At the rev-vdW-DF2 level, a 2D form of brucite-type CdH₂O₂ (3 layers) shows an ionization energy of 4.49 eV.